Q: What does PBEsol on HSE06 geometries give for Ag on Zn's site next to Na on Zn's site in wurtzite ZnO [P63mc] (charge 0, spin 1, about Cs symmetry, nucleus: Zn with 4 O at 1.95 to 2.02 Å, 3.25 Å from the atom with the most spin, mean of 2 alike) (remark: the isotropic part lacks core polarization)?
A: The ⁶⁷Zn isotropic hyperfine interaction A_iso is -3.38 MHz and the b(⁶⁷Zn) (hyperfine convention A∥ = a + 2b) is 0.56 MHz.